{"formula": "CdCSe₃", "sg": "R3̄c, no. 167", "xc": "PBEsol", "remark": "doubtful: the gap is so narrow that the bands may be inverted", "hole mass (harmonic mean over directions) [m_e]": 0.722}
{"formula": "GeS₂", "sg": "I4̄2d, no. 122", "case": "using the GeSe₂ cell parameters", "xc": "LDA", "remark": "doubtful: it relaxed to a cell whose proportions differ from the given one's by over 8%", "hole mass (harmonic mean over directions) [m_e]": 1.703}